At the LAK on r2SCAN geometries level, an O atom (bonded to 3 In and 1 Ga at 1.88 to 2.36 Å) (the higher in coupling of 2 such) in amorphous In-Ga-O with In:Ga = 1:1 (no defects, quench #7) (remark: such values missed their lab check; a learned potential made the glass) shows a nuclear quadrupole coupling constant C_Q of ¹⁷O of 3.69 MHz.
According to r²SCAN, an O atom (bonded to 2 Ga and 1 Zn; 2.93 Å from the defect) at interstitial H (charge +1; as a hydroxyl; nearest metals Ga at 2.4 Å, In at 2.6 Å, Ga at 2.7 Å, Zn at 2.9 Å and Ga at 3.2 Å) in a-In–Ga–Zn–O with cation ratio In:Ga:Zn = 1:3:2 (remark: such values missed their lab check; a learned potential made the glass) has a nuclear quadrupole coupling constant C_Q of ¹⁷O of -4.50 MHz and an asymmetry parameter of the nuclear quadrupole interaction of 0.74.